formula; space group; system; functional; remark; result
NiMnF6; R-3, #148; -; r²SCAN+U; -; volume 11.5 Å³ per atom
In2TiTeO8; P2, #3; -; DFT (r2SCAN); -; bulk modulus 181 GPa
RaBaFeTeO6; I-4m2, #119; -; r²SCAN+U; -; net moment 0.00 μB per atom
LaOS; Cmce, #64; -; hybrid DFT (HSE06); -; net moment 0.00 μB per atom
CeTa2B6; Immm, #71; -; DFT (PBE); -; volume 11.1 Å³ per atom
SrSiN2; I-42d, #122; -; r²SCAN+rVV10; -; energy of formation -1.41 eV per atom
Rb2CdBr2F2; I4/mmm; -; an optimally tuned hybrid (PBE-based, with a spin-orbit correction); -; calculated excess of the least direct gap over the band gap, by the optimally tuned hybrid 0.05 eV
Mg5Ti3Ni2; P4/mmm, #123; -; DFT (PBE); -; energy of formation -0.09 eV per atom
Li3Bi2O2F5; Cmc2_1, #36; -; DD-r²SCANH with spin-orbit coupling; -; calculated band gap 5.79 eV
AlVO4; P2_1/c, #14; -; DFT (r2SCAN); -; volume 16.6 Å³ per atom
RbBi2F7; Cmm2; -; DFT (r2SCAN); -; volume 18.0 Å³ per atom
KVSi2O6; C2/c, #15; -; r²SCAN+U; -; "largest atomic moment 1.57 μB; magnetisation 0.20 T; lead of parallel spins over the best other order 1 meV per magnetic atom"
Mn2O(SO4); I4_1/amd, #141; u: 6.5, double counting: following, kelvin: 600; PBEsol+DMFT at 600 K with U = 6.5 eV, paramagnetic; -; "paramagnet's gap by DMFT 4.0 eV; paramagnet's largest lasting local moment along one axis by DMFT 4.8 μB; largest instantaneous local moment along one axis by DMFT 4.86 μB"
Ba4HfTi3O12; R3m, #160; -; DFT (r2SCAN); -; electronic permittivity by r2SCAN 4.95
Ba2PtAu2; P-3m1, #164; -; DFT (PBE); -; net moment 0.00 μB per atom
Li7RuO6; R3, #146; -; DFT (r2SCAN); -; net moment 0.00 μB per atom
Li2HfS3; C2/m, #12; -; r²SCAN+rVV10; -; "energy to give off solid S 2.47 eV per atom; mass that the first step gives off as S 11.1 %"
Cs2AgGdBr6; Fm-3m, #225; -; DFT (PBEsol); the magnetic order is undecided; net moment 0.00 μB per atom
ZrTe4Cl4; Cm; -; r²SCAN+D4; -; volume 31.0 Å³ per atom
N3S4Cl; Cmcm, #63; -; r²SCAN+D4; -; energy of formation 0.33 eV per atom
NaBe2BO3F2; R3; -; DFT (r2SCAN); -; "density 3.05 g/cm³; energy above competing phases 71 meV/atom; cohesive energy 5.72 eV/atom"
LuCuTe2; P3m1, #156; -; hybrid DFT (HSE06); -; calculated band gap 1.28 eV
YHfF7; P2_1/m, #11; -; DFT (r2SCAN); -; "density 6.18 g/cm³; cohesive energy 6.05 eV/atom"
Cr3CN2; R-3m; -; DFT (PBE); -; "shear modulus 231 GPa; Young's modulus 567 GPa"
KU2Se6; Immm, #71; -; DFT (r2SCAN); -; "density 6.57 g/cm³; energy above competing phases -11 meV/atom; cohesive energy 4.39 eV/atom; states at Fermi level 0.11 per eV per atom"
BaHI; P4/nmm; -; DFT (r2SCAN); -; net moment 0.00 μB per atom
LiIrP2; P6_3/mmc, #194; -; DFT (r2SCAN); -; net moment 0.00 μB per atom
Y2Mn6O9; C2/m, #12; -; r²SCAN+U; -; "largest atomic moment 4.22 μB; magnetisation 0.00 T; lead of parallel spins over the best other order -49 meV per magnetic atom"
Hf2MnIr; R-3m, #166; -; DFT (r2SCAN); -; energy of formation -0.56 eV per atom
Mg3Ti2O7; P-1; -; HSEsol; -; energy of formation -3.07 eV per atom
KTl2GaF6; R-3, #148; -; r²SCAN+rVV10; -; calculated least direct gap 4.97 eV
LiTlTe; Cmcm, #63; -; r²SCAN+rVV10; -; volume 26.9 Å³ per atom